monoclinic Ba<sub>6</sub>RhAs<sub>2</sub>I<sub>3</sub> in No. 12; r2SCAN+rVV10; average QTAIM charge of Ba 1.29 e; average QTAIM charge of Rh -1.61 e; average QTAIM charge of As -1.83 e; average QTAIM charge of I -0.82 e